According to r²SCAN, SrAl2O4 (space group P21/c) has a K_0 of 92 GPa.